indium aluminum nitride (InAlN$_2$) in P3m1, no. 156
functional: DFT (PBE)
wavenumber of the lowest-lying optical phonon at the Brillouin zone centre (negative if imaginary): 143.6 1/cm

WNb$_2$ intermetallic in Fmmm, no. 69, at the lattice parameters of WMo$_2$
functional: DFT (PBEsol)
wavenumber of the lowest-lying optical phonon at the Brillouin zone centre (negative if imaginary): 134.8 1/cm

Sn3Se2Te in P-3m1, +0.75% biaxial strain in the (0001) plane
functional: DFT (PBEsol)
wavenumber of the lowest-lying optical phonon at the Brillouin zone centre (negative if imaginary): 24.72 1/cm

gallium carbide (GaC) in P6$_3$/mmc, no. 194
functional: PET-OMAD-S (machine-learned potential)
wavenumber of the lowest-lying optical phonon at the Brillouin zone centre (negative if imaginary): -84.48 1/cm

magnesium zinc chloride (Mg$_2$ZnCl$_6$) in C2/m, no. 12, -2% (001) biaxial strain
functional: PBE+D3(BJ)
wavenumber of the lowest-lying optical phonon at the Brillouin zone centre (negative if imaginary): 88.90 1/cm
average high-frequency dielectric constant: 3.133
directionally averaged long-wavelength refractive index: 1.770

strontium bismuth oxide (SrBi$_2$O$_6$) in P$\bar{3}$1m, no. 162, uniaxial strain ε = +1.5% along [0001]
functional: MACE-MPA-0 (machine-learned potential)
wavenumber of the lowest-lying optical phonon at the Brillouin zone centre (negative if imaginary): 80.05 1/cm

Al$_2$TeSe in Fmmm, no. 69
functional: MACE-MPA-0 (machine-learned potential)
wavenumber of the lowest-lying optical phonon at the Brillouin zone centre (negative if imaginary): -119.1 1/cm

InB2N2P in P3m1
functional: MACE-MPA-0 (machine-learned potential)
remark: doubtful: it relaxed to a cell whose proportions differ from the given one's by over 8%
wavenumber of the lowest-lying optical phonon at the Brillouin zone centre (negative if imaginary): 112.4 1/cm

Al$_2$Ga$_4$N$_3$As$_3$ in P3m1, no. 156
functional: SevenNet-l3i5 (machine-learned potential)
wavenumber of the lowest-lying optical phonon at the Brillouin zone centre (negative if imaginary): 34.77 1/cm

indium scandium aluminum nitride (InScAl$_2$N$_4$) in P3m1, no. 156
functional: DFT (PBE)
wavenumber of the lowest-lying optical phonon at the Brillouin zone centre (negative if imaginary): 84.94 1/cm
average high-frequency dielectric constant: 5.861

LaIn3 in Pm-3m
functional: DFT (r2SCAN)
wavenumber of the lowest-lying optical phonon at the Brillouin zone centre (negative if imaginary): 68.06 1/cm

indium gallium aluminum oxide (In$_2$GaAlO$_6$) in P$\bar{6}$m2, no. 187
functional: revPBE+D3(BJ)
wavenumber of the lowest-lying optical phonon at the Brillouin zone centre (negative if imaginary): 90.01 1/cm

LiBaBi intermetallic in P$\bar{6}$m2, no. 187
functional: DFT (PBE)
wavenumber of the lowest-lying optical phonon at the Brillouin zone centre (negative if imaginary): 61.93 1/cm

lithium magnesium arsenide (LiMgAs) in P4/nmm, no. 129
functional: PET-OMat-S (machine-learned potential)
wavenumber of the lowest-lying optical phonon at the Brillouin zone centre (negative if imaginary): 108.1 1/cm

A-type yttrium sesquioxide in P$\bar{3}$m1, no. 164, +3% shear, axes [11$\bar{2}$0] and [0001]
functional: DFT (PBEsol)
wavenumber of the lowest-lying optical phonon at the Brillouin zone centre (negative if imaginary): 139.3 1/cm
average high-frequency dielectric constant: 4.504
experiment: unstrained Y2O3 (Ia-3): electronic permittivity = 3.7 (from n squared)

lanthanum aluminum scandium oxide (LaAlSc$_2$O$_6$) in R32, no. 155
functional: MACE-MPA-0 (machine-learned potential)
wavenumber of the lowest-lying optical phonon at the Brillouin zone centre (negative if imaginary): -175.8 1/cm

thallium thiogallate (TlGaS$_2$), nanosheet
functional: DFT (r2SCAN)
wavenumber of the lowest-lying optical phonon at the Brillouin zone centre (negative if imaginary): 49.14 1/cm

WMo₂ReS₈ in No. 25
functional: GFN1-xTB (tight binding)
remark: doubtful: it relaxed to a cell whose proportions differ from the given one's by over 8%
wavenumber of the lowest-lying optical phonon at the Brillouin zone centre (negative if imaginary): 19.80 1/cm

Pb$_2$Mg$_2$As$_3$P in R3m, no. 160
functional: PET-MAD-S 1.6 (machine-learned potential)
wavenumber of the lowest-lying optical phonon at the Brillouin zone centre (negative if imaginary): 26.70 1/cm

MoWSe$_2$Te$_2$ in P3m1, no. 156
functional: r2SCAN+rVV10
wavenumber of the lowest-lying optical phonon at the Brillouin zone centre (negative if imaginary): 15.03 1/cm

O2-LiCoO2 in P63mc
functional: DFT (PBEsol)
wavenumber of the lowest-lying optical phonon at the Brillouin zone centre (negative if imaginary): 64.88 1/cm

K$_2$IBr in P4/mmm, no. 123
functional: PBE+D3
wavenumber of the lowest-lying optical phonon at the Brillouin zone centre (negative if imaginary): 32.49 1/cm

Mo$_2$S$_3$Se in P3m1, no. 156, uniaxial strain ε = -1.5% along [1$\bar{1}$00]
functional: PBE+D3(BJ)
wavenumber of the lowest-lying optical phonon at the Brillouin zone centre (negative if imaginary): 34.30 1/cm

CaMg$_2$Bi$_2$ intermetallic in P$\bar{3}$m1, no. 164, ε = +3% along [0001], all other strain components zero
functional: PET-MAD-S 1.6 (machine-learned potential)
wavenumber of the lowest-lying optical phonon at the Brillouin zone centre (negative if imaginary): 55.84 1/cm

lead bismuth vanadium oxide (Pb$_2$BiVO$_6$) in P4/mmm, no. 123
functional: MACE-MPA-0 (machine-learned potential)
remark: not the ground state
wavenumber of the lowest-lying optical phonon at the Brillouin zone centre (negative if imaginary): -147.9 1/cm

Ge$_3$Si$_2$C in Cm, no. 8
functional: PET-OMAD-S (machine-learned potential)
wavenumber of the lowest-lying optical phonon at the Brillouin zone centre (negative if imaginary): 44.65 1/cm

tellurium-I
functional: PBEsol+D3
wavenumber of the lowest-lying optical phonon at the Brillouin zone centre (negative if imaginary): 81.06 1/cm

yttrium aluminum gallium nitride (YAl$_3$Ga$_2$N$_6$) in P3m1, no. 156, -3.6% equibiaxial strain in (0001), other strain components zero
functional: PET-OMat-S (machine-learned potential)
wavenumber of the lowest-lying optical phonon at the Brillouin zone centre (negative if imaginary): 87.74 1/cm

Ti$_2$MnFe intermetallic in P4/mmm, no. 123, +2.25% equibiaxial strain in (001), other strain components zero
functional: CHGNet 0.3.0 (machine-learned potential)
wavenumber of the lowest-lying optical phonon at the Brillouin zone centre (negative if imaginary): 89.86 1/cm

hafnium zirconium silicide (HfZr$_3$Si$_4$) in Pm, no. 6
functional: PET-OMat-S (machine-learned potential)
wavenumber of the lowest-lying optical phonon at the Brillouin zone centre (negative if imaginary): 124.7 1/cm

V$_2$ScN$_2$I in P$\bar{6}$m2, no. 187
functional: PET-MAD-S 1.6 (machine-learned potential)
wavenumber of the lowest-lying optical phonon at the Brillouin zone centre (negative if imaginary): 53.74 1/cm

CoSnSb2 in R3m
functional: DFT (PBEsol)
wavenumber of the lowest-lying optical phonon at the Brillouin zone centre (negative if imaginary): 26.46 1/cm